First-principles data

According to HSE06, Hf2TlC (P63/mmc) has a density of states N(E) averaged over approximately E_F ± 0.4 eV of 0.213 states/eV per atom.
At the HLE16 level, a freestanding sheet of HfZrTiS6 (Cm, no. 8) (number of layers: 2) shows a calculated min. direct gap of 0.793 eV.
At the HSE06 level, La2Pt2Au (P4/mbm, no. 127) (remark: doubtful: it includes the strain energy of another functional's geometry) shows an E_form of -1.14 eV per atom.
At the PBEsol level, the Mg4Bi2N (100) surface (I4/mmm, no. 139) (8.7-Å-thick slab) shows a density of states N(E) averaged over approximately E_F ± 0.2 eV of 0.328 states/eV per atom.
According to PBEsol, the TiFeP (10-10) surface (P-62m, no. 189) (15.3-Å-thick slab) has a net spin moment of 0.15 Bohr magnetons per atom.
At the HSE06 level, wurtsalt ZnZrN2 (P3m1, no. 156) shows a cell length a of 3.271 Å and a unit-cell parameter c of 5.285 Å.
At the PBEsol level, the IrRh2In4 (10-11) surface (R-3m, no. 166) (11.5-Å-thick slab) shows a workfunction of 4.22 eV.
At the rVV10 level, Bi substituting for Ti in ZrTiSe4 (P2/m, no. 10) (1 of 4 replaced) shows a density of states N(E) averaged over approximately E_F ± 0.4 eV of 0.287 states/eV per atom.
At the HSE06 level, Au substituting for Ni in CoNi2Ga6 (P-3m1) (1 in 8) (remark: doubtful: it includes the strain energy of another functional's geometry) shows a substitution energy of 0.44 eV.
At the HSE06 level, the (100) surface of La6AgGa (I4/mmm) (8.0 Å film) shows a calculated energy gap of 0.00 eV.
According to HSE06, the (010) surface of InGa3N2Sb2 (Cm) (7.6 Å film) (remark: doubtful: it includes the strain energy of another functional's geometry) has a surface energy σ of 0.27 J m-2.
At the HSE06 level, Si substituting for O (5-fold site) in Sr2PbO4-type cadmium stannate (1 of 16 replaced) (remark: doubtful: it includes the strain energy of another functional's geometry) shows a substitution energy of 7.11 eV.
According to BEEF-vdW, P substituting for S in Ti5As2S (Pbam, no. 55) (1 of 4 replaced) (remark: doubtful: it includes the strain energy of another functional's geometry) has a substitution energy of 0.19 eV.
At the r2SCAN level, the (110) surface of Sc4AgZn (P4/mmm) (9.2 Å film) shows a workfunction of 3.23 eV.
At the r2SCAN level, Li substituting for Na in double perovskite NaLa2RuO6 (1 of 4 replaced) (remark: not the ground state) shows a substitution energy of -0.49 eV.
According to HSE06, Se substituting for N in CuPN2 (I-42d) (1 in 20) has a substitution energy of 4.34 eV.